First-principles data

Formula; Space group; Case; Functional; Remark; Result
Ta3CoB4; Amm2, orthorhombic; -; r2SCAN; -; volume 10.4 Å³/atom
MgReN3; C2/c, monoclinic; -; r2SCAN; -; net magnetic moment 0.00 μB/atom
Ba3NbO6; P1, triclinic; (101) facet; r2SCAN; may be polar; surface energy 0.68 J/m2
bismuth(III) oxide (Bi2O3); Ama2, orthorhombic; -; G₀W₀@r2SCAN (with r2SCAN's spin-orbit coupling added); -; "theoretical least direct gap by G0W0 with spin-orbit coupling 4.14 eV; theoretical excess of the least direct gap over the band gap by G0W0 with spin-orbit coupling 0.02 eV"